First-principles data

Crystal, Space group, Functional, Total magnetic moment per atom [μ_B/atom]
BeMgSi2N4, I-4, DFT (PBE), 0.00